Computed values

According to HSE06-D3(BJ)//r2SCAN+rVV10, the reaction O-Zr(C5H5)(NMe2)2* + H2 → O-ZrH(C5H5)(NMe2)* + HNMe2 (co-reactant's ligand exchange; following O-H* + ZrCp(NMe2)3 → O-Zr(C5H5)(NMe2)2* + HNMe2; the grafted Zr is bonded to one O of the surface) on (101) surface of α-cristobalite SiO₂ with 4.9 Q³ silanols per nm² (1.63 nm² supercell) has a calculated band gap of the thin slab before the reaction step (surface states included) of 4.97 eV, a highest occupied level of the slab relative to the vacuum level before the reaction of -5.95 eV, a pre-reaction slab LUMO (vs. vacuum) of -0.98 eV and a calculated band gap Eg of the thin slab with surface states at the transition-state geometry of 4.37 eV.